At the r2SCAN+rVV10 level, wurtz-stannite CdCu$_2$SiS$_4$ shows a magnetic moment per atom of 0.00 μ_B/atom.